[optB88-vdW] ZrTi2V2N5 in I4/mmm, (001) surface, 10.6 Å film (remark: doubtful: it includes the strain energy of another functional's geometry): surface energy γ = 1.48 J/m2
[vdW-DF2] Pb1 Pt3 Sb1 Zn1 in Amm2, no. 38: mean density of states in a window of roughly ±0.4 eV centred on E_F = 0.443 states/eV per atom
[vdW-DF-C09] Hf1 Pt2 S3 Se3 in Cm, no. 8, 2D form, thickness 1 layer (remark: doubtful): valence band maximum below the vacuum level = 5.66 eV
[DFT-r2SCAN] cubic perovskite TlMnCl₃ in Pm3̄m, no. 221, neutral Tl monovacancy, 30-atom supercell (remark: doubtful): net magnetic moment of the simulation cell (spin only) = 0.007 Bohr magnetons, maximum spin magnetic moment on a single atom = 4.462 Bohr magnetons
[DFT-r2SCAN] Au1 Ga3 Sc4 in Pmm2, no. 25, neutral Ga-on-Sc antisite (next to 2 Au and 5 Ga), 32-atom supercell: average outward breathing displacement of the defect's nearest neighbours = -0.025 Å, max. displacement of host atoms = 0.120 Å
[DFT-PBEsol] Au2 Cu8 Si1, thin (100)-oriented layer, film thickness ~13 Å, plane indexed on the ordered lattice, Pt replacing the outermost Au atoms (remark: doubtful): mean density of states in a window of roughly ±0.2 eV centred on E_F = 0.304 states/eV per atom
[DFT-HSE06] Pb2SSe in P4/nmm, (100) surface, 13.0 Å film: surface energy γ = 0.23 J/m2
[DFT-PBEsol] B1 Ga1 In2 Sb4 in Pmm2, no. 25, neutral Ga monovacancy, 32-atom supercell: mean density of states in a window of roughly ±0.4 eV centred on E_F = 0.337 states/eV per atom
[DFT-r2SCAN] Si2 Zr1 in C2/c, no. 15, Sn replacing Zr, 1 out of 10: mean density of states in a window of roughly ±0.4 eV centred on E_F = 0.237 states/eV per atom
[r2SCAN+SOC] Au1 Pd8 Sn2 in Immm, no. 71, neutral Pd-on-Sn antisite, 33-atom supercell: mean density of states in a window of roughly ±0.4 eV centred on E_F = 0.581 states/eV per atom
[DFT-HSE06] Mg3 Zr2 in R3̄m, no. 166, (101̄1) facet, film 11.0 angstroms in thickness: mean density of states in a window of roughly ±0.2 eV centred on E_F = 0.632 states/eV per atom
[DFT-r2SCAN] Si1 Ta1 Ti1 in P4/mbm, no. 127: calculated VBM–CBM gap = 0.00 eV